First-principles data

Formula, System, Theory, Remark, Result
α-cristobalite SiO2(101) with a single-silanol density of 4.9 nm⁻², "reaction O-SiH2(NMe2)* + H2O → O-SiH2(OH)* + HNMe2 (co-reactant's ligand exchange; following O-H* + SiH2(NMe2)2 → O-SiH2(NMe2)* + HNMe2; the grafted Si is bonded to one O of the surface), 1.63 nm² supercell", r2SCAN+rVV10, -, lower bound on the magnitude of the unstable-mode frequency at the transition state 229 1/cm
Si0.5Ge0.5(100)-2×1 with one Cl saturating the dangling bond of each dimer atom, "etch step (*Ge)GeCl3 → *GeCl + GeCl2(g) (GeCl2 leaving; once the site has reacted with 2 HCl), at the Ge coordinated before reaction to three Cl (2.15, 2.15, 2.16 Å) and one Ge (2.49 Å), the 2.15 Å and 2.49 Å bonds breaking, 1.22 nm² cell", r2SCAN+rVV10, includes the strain of a crowded layer; one random arrangement of the alloy; so low a frequency is only rough, lower bound on the wavenumber of the unstable (imaginary) mode at the TS 74 1/cm
Si(110) with a monolayer of H (one on each outermost Si atom), "etch step (*Si)(*SiH)2SiH + H2O(g) + NH3(g) → (*Si)(*SiH)2Si(OH) + H2(g) + NH3(g) (H2O replacing H, with NH3 as the proton's relay), 1.25 nm² surface cell", r2SCAN+rVV10, so low a frequency is only rough, lower bound on the wavenumber of the unstable (imaginary) mode at the TS 92 1/cm
amorphous Ta2O5 with 4.7 OH per nm², "etch step *Ta + *OH + HCl(g) + H2O(g) → *Ta-Cl + H2O(g) + H2O(g) (HCl turning OH into H2O, with H2O as the proton's relay), at a site with one Ta that starts bonded to O at 1.90, O at 1.90, O at 1.90, O at 2.04, O at 2.09 and O at 2.10 Å, 1.27 nm² cell", r2SCAN+rVV10, "one patch of a glass that a learned potential made; the saddle covers only a later part of the step; the surface is metastable, as it has a lower form; so low a frequency is only rough", lower bound on the wavenumber of the unstable (imaginary) mode at the TS 66 1/cm
"β-Si3N4(0001) (NH2: 6.0/nm², NH: 6.0/nm²)", "reaction N-GaEt2* + NH3 + NH3 → N-GaEt(NH2)* + C2H6 + NH3 (co-reactant's ligand exchange; following N-H* + GaEt3 → N-GaEt2* + C2H6; the grafted Ga is bonded to one N and one NH2 of the surface), 1.50 nm² supercell", r2SCAN+rVV10, -, lower bound on the magnitude of the unstable-mode frequency at the transition state 1133 1/cm